Simulation summary

Formula	System	Method	Remark	Result
clean amorphous Al2O3 surface	ligand transfer O* + COF2 → O-COF* + F*, which hands F to a top Al atom (originally bonded to 3 O), 1.11 nm² cell	rev-vdW-DF2//r2SCAN+rVV10	not checked against measurements; a higher saddle may lie on the way; one patch of a glass that a learned potential made; the saddle covers only a later part of the step; the saddle covers only part of the step	reverse barrier 1.09 eV
fluorinated β-Ga2O3(010) slab with a terminal F density of 2.9 nm⁻² and a bridging F density of 8.7 nm⁻²	etch step *GaF2 + *O + HF(g) + H2O(g) → *GaF2-F + *O-H + H2O(g) (HF splitting its H-F bond over GaF2 and O, with H2O as the proton's relay), at a site with one Ga that starts bonded to F at 1.75, F at 1.99, O at 1.87, O at 1.87 and O at 2.05 Å, 1.37 nm² cell	RPBE//r2SCAN+rVV10	not checked against measurements; a barrierless path may exist; a higher saddle may lie on the way; the product is barely a minimum; the surface is metastable, as it has a lower form	reverse barrier (from the adsorbed products) 0.02 eV
chlorinated monoclinic HfO2(-111), with 9.2 Cl per nm²	ligand transfer Cl* + Al(CH3)3 → CH3* + AlCl(CH3)2, which hands CH3 to a top Hf atom (originally bonded to 4 O and 3 Cl), 1.31 nm² cell	ωB97M-V//r2SCAN+rVV10	r2SCAN+rVV10 missed its lab check on barriers; a far lower form of the product probably exists; a lower path may exist; includes the strain of a crowded layer	reverse barrier (from the adsorbed products) 0.92 eV
H-terminated Si(100)-(2×1) with one H per dimer atom	reaction Si-H* + Mn(EtCp)2 → Si-Mn(EtCp)* + EtCpH (ligand exchange on a hydrogen-ended surface), 1.18 nm² cell	RPBE//r2SCAN+rVV10	not checked against measurements; a higher saddle may lie on the way; a spin crossing wasn't calculated; its electronic state is in doubt; the path was followed in a higher electronic state; the saddle covers only a later part of the step; the saddle covers only part of the step	reverse barrier (from the adsorbed products) 1.22 eV
hydroxylated α-cristobalite SiO2(101) with 4.9 single silanols per nm²	reaction O-MoCl4* + H2O2 → O-MoCl3(OOH)* + HCl (co-reactant's ligand exchange; following O-H* + MoCl5 → O-MoCl4* + HCl; the grafted Mo is bonded to one O of the surface), 1.63 nm² cell	HSE06-D3(BJ)//r2SCAN+rVV10	r2SCAN+rVV10 missed its lab check on barriers; a lower path may exist; other bonds change too; the saddle may be that of another motion	reverse barrier (from the adsorbed products) 0.28 eV; overall barrier (largest rise from any state to a later one, desorption included) 1.11 eV
F-terminated Ge(100)-(2×1) (one F per dimer atom)	etch step (*Ge)GeF3 + HCl(g) → *GeH + GeClF3(g) (HCl breaking the last Ge-Ge back bond; once the site has reacted with 2 F2), 1.28 nm² cell	RPBE//r2SCAN+rVV10	r2SCAN+rVV10 missed its lab check on barriers; may include the relief of strain in an etched pit; other bonds change too	reverse barrier (from the adsorbed products) 1.29 eV
β-Si3N4(0001) with 6.0 NH2 and 6.0 NH per nm²	reaction Hf-N-H* + TiCl4 → Hf-N-TiCl3* + HCl (next cycle's ligand exchange; following N-H* + HfCl4 → N-HfCl3* + HCl and then N-HfCl3* + NH3 → N-HfCl2(NH2)* + HCl and then N-HfCl2(NH2)* + NH3 → N-HfCl(NH2)2* + HCl and then N-HfCl(NH2)2* + NH3 → N-Hf(NH2)3* + HCl; the grafted Hf is bonded to one N and two NH2 of the surface), 1.50 nm² cell	HSE06-D3(BJ)//r2SCAN+rVV10	r2SCAN+rVV10 missed its lab check on barriers; a higher saddle may lie on the way; a lower path may exist; the saddle covers only a later part of the step; the saddle covers only part of the step; the saddle may be that of another motion	reverse barrier (from the adsorbed products) 0.87 eV
a Si dangling bond (backed by three O) near the interface of SiO2 on Si0.75Ge0.25(110) strained to Si	4.3 Å into the amorphous SiO2 from interface 2, total charge 0, reaction: Si-H + NH3 → Si-NH2 + H2	r2SCAN+rVV10	one path at one site in one model; an end point may not be fully relaxed; may include a change elsewhere in the stack; more than one step, with one saddle converged; the path dips below its end; not checked against measurements	reverse barrier 1.54 eV
pristine GaAs(110)	etch step *AsH2 + *AsH → *As + AsH3(g) (AsH3 forming from AsH2 and a neighbouring AsH; once the site has reacted with 3 HBr), 1.35 nm² cell	r2SCAN+rVV10	not checked against measurements; the initial surface may have a lower form; the product's form varies between like surfaces	reverse barrier (from the adsorbed products) 0.16 eV
Cl-terminated Si0.5Ge0.5(100)-(2×1) with one Cl per dimer atom	etch step (*Si)GeCl3 + *Ge-Cl → *Si + *Ge + GeCl4(g) (GeCl4 leaving, with a neighbour's Cl; once the site has reacted with 2 Cl2), at the Ge that starts bonded to Cl at 2.18, Cl at 2.18, Cl at 2.19, Cl at 2.78 and Si at 2.53 Å, whose 2.53 Å bond breaks, 1.22 nm² cell	RPBE//r2SCAN+rVV10	r2SCAN+rVV10 missed its lab check on barriers; a higher saddle may lie on the way; includes the strain of a crowded layer; may include the relief of strain in an etched pit; one random arrangement of the alloy; the saddle covers only a later part of the step; the saddle covers only part of the step	reverse barrier (from the adsorbed products) 1.06 eV
a regular Si-Si bond near the interface of SiO2 on Si(001) (model 3)	1.6 Å into the Si from interface 1, total charge 0, reaction: Si-Si + H2S → Si-SH + H-Si	r2SCAN meta-GGA	one path at one site in one model; an end point may not be fully relaxed; more than one step, with one saddle converged; the products have a lower arrangement; not checked against measurements	reverse barrier 0.98 eV
anatase TiO2(001) fluorinated with 4.7 terminal F nm⁻²	etch step *TiF + HF(g) → *TiF-F + H (on 1 O) (HF splitting its H-F bond), 1.28 nm² cell	HSE06-D3(BJ)//r2SCAN+rVV10	not checked against measurements; a higher saddle may lie on the way; the saddle covers only a later part of the step; the saddle covers only part of the step	reverse barrier 0.74 eV
pristine In0.5Ga0.5As(110)	etch step *Ga + *AsH2 + HF(g) → *Ga-F + AsH3(g) (HF turning AsH2 into AsH3, with its F going to Ga; once the site has reacted with 2 HF), 1.46 nm² cell	HSE06-D3(BJ)//r2SCAN+rVV10	not checked against measurements; a higher saddle may lie on the way; the alloy is an ordered stand-in; the saddle covers only a later part of the step; the saddle covers only part of the step	reverse barrier (from the adsorbed products) 0.10 eV
a-Ta2O5 with 4.7 OH/nm²	reaction O-H* + O-Zr(C5H5)(NMe2)2* → (O)2Zr(C5H5)(NMe2)* + HNMe2 (later ligand exchange; following O-H* + ZrCp(NMe2)3 → O-Zr(C5H5)(NMe2)2* + HNMe2; the grafted Zr is bonded to one O of the surface; one surface proton has also moved), 1.27 nm² cell	rev-vdW-DF2//r2SCAN+rVV10	r2SCAN+rVV10 missed its lab check on barriers; a higher saddle may lie on the way; one patch of a glass that a learned potential made; the forward barrier counts from a state in which a bond has already changed; the saddle covers only a later part of the step; the saddle covers only part of the step; the saddle may be that of another motion; the starting surface has a lower form	reverse barrier (from the adsorbed products) 0.64 eV
hydroxylated monoclinic ZrO2(-111), with 2.3 terminal OH, 2.3 bridging OH and 2.3 H2O per nm²	reaction O-H* + Si2Cl6 → O-Si(SiCl3)Cl2* + HCl (first ligand exchange; SiCl3 = trichlorosilyl), 1.33 nm² cell	RPBE//r2SCAN+rVV10	r2SCAN+rVV10 missed its lab check on barriers; a higher saddle may lie on the way; other bonds change too; the saddle covers only a later part of the step; the saddle covers only part of the step	reverse barrier (from the adsorbed products) 0.14 eV
trivalent silicon defect bonded to three carbon atoms near the interface of SiO2 on the polar faces of 4H-SiC	0.8 Å into the 4H-SiC from interface 1, the Si face, (0001), of 4H-SiC against SiO2, total charge 0, reaction: Si-H + H′2 → Si-H′ + HH′	r2SCAN meta-GGA	one path at one site in one model; an end point may not be fully relaxed; the products have a lower arrangement; the same calculation in HSE06 missed its lab check	reverse barrier 2.65 eV